Simulation summary

compound  case  method  min. Cl-Mo interatomic distance, d_min [angstrom]  Bader charge on the chlorine solute [e]  segregation-induced normal expansion of the grain boundary, relative to the undecorated boundary [angstrom]
Cl at the Σ = 9 (221)[11̄0] symmetric tilt grain boundary in bcc Mo  substitutional solute on the Mo site, 3.36 atoms nm⁻²  r²SCAN  2.41  -0.92  0.01